Simulation summary

Q: What does r2SCAN, with independent particles give for MnPtAl [P63/mmc]?
A: The film extinction coefficient at 365 nm is 2.28 and the index of refraction of the film at 365 nm is 2.11.

Task: estimate the r2SCAN+rVV10, with independent particles result for Ni2MnGa [I4/mmm].
Answer: film extinction coefficient at 365 nm 1.99 and index of refraction of the film at 365 nm 2.76

Q: What does r2SCAN with the gap of HSE06, with independent particles give for ordered Mg0.5Hg0.25Zn0.25S [No. 31]?
A: The film extinction coefficient at 365 nm is 0.20 and the index of refraction of the film at 365 nm is 2.63.

Task: estimate the r2SCAN, with independent particles result for RhTaSi [No. 62].
Answer: film extinction coefficient at 365 nm 2.70 and index of refraction of the film at 365 nm 3.00

Q: What does r2SCAN, with independent particles give for PdPrSb [No. 194]?
A: The film extinction coefficient at 365 nm is 2.27 and the index of refraction of the film at 365 nm is 2.79.

Task: estimate the r2SCAN, with independent particles result for In2Hg2Na [No. 139].
Answer: film extinction coefficient at 365 nm 3.07 and index of refraction of the film at 365 nm 1.33

Task: estimate the r2SCAN, with independent particles result for ZnPtGe [No. 216].
Answer: film extinction coefficient at 365 nm 2.00 and index of refraction of the film at 365 nm 2.70

Task: estimate the r2SCAN with the gap of HSE06, with independent particles result for Ga4C3 [No. 166].
Answer: film extinction coefficient at 365 nm 0.40 and index of refraction of the film at 365 nm 3.85